Computed values

formula	case	theory	Zr IAO atomic charge [e]	intrinsic atomic orbital charge on the β-alaninate ligand [e]	mean partial charge per coordinated hydroxide in the intrinsic atomic orbital basis [e]	OH2 ligand group charge from intrinsic atomic orbital analysis [e]	IAO charge on the most positive H [e]
[Zr(C3H7NO2)(OH)4(H2O)] (solvent: water)	distorted octahedral, singlet, ligand bound by 1 carboxyl O, protonated at amine N; ligand, in any protonation state: β-alaninate	ωB97M-V/SMD//B3LYP-D4 with no outer waters	1.69	0.19	-0.51	0.15	0.432